DFT results

Fe2Al13 (P-1, triclinic); r2SCAN meta-GGA; average volume per atom: 15 A^3/atom
Cu3CoF8 (P1, triclinic); r2SCAN+U; average volume per atom: 13 A^3/atom